Calculated properties

FeCo7 [No. 123] by r2SCAN -> imaginary dielectric function ε_2 (interband only) at 0.5 eV 35, imaginary dielectric function ε_2 (interband only) at 0.75 eV 31, imaginary dielectric function ε_2 (interband only) at 1 eV 27, imaginary dielectric function ε_2 (interband only) at 1.25 eV 23, imaginary dielectric function ε_2 (interband only) at 1.5 eV 21, imaginary dielectric function ε_2 (interband only) at 2 eV 23
YSc2CBi [No. 123] by r2SCAN -> wavelength of the reflectance dip 520 nm, reflectance at the local minimum of the reflection spectrum 30 %
TlCuPaTe4 [No. 11] by r2SCAN+rVV10 -> ⟨q_Bader⟩(Tl) 0.53 e, ⟨q_Bader⟩(Cu) 0.13 e, ⟨q_Bader⟩(Pa) 1.84 e, ⟨q_Bader⟩(Te) -0.62 e
KNaV2O6 [No. 15] by r2SCAN -> theoretical E_gap 3.64 eV